Simulation summary

NaScTe2 (R-3m) by HSE06 -> theoretical min. direct gap 2.159 eV, orientationally averaged effective hole mass (harmonic average) 0.294 m0
AsSe (P21/c, monoclinic) by SCAN0 -> theoretical min. direct gap 2.947 eV